At the r2SCAN+rVV10 level, the (100) surface plane of Zn3Sb2 (trizinc diantimonide) (#12) (top layer Zn, then ZnSb) shows a work function of 3.84 eV.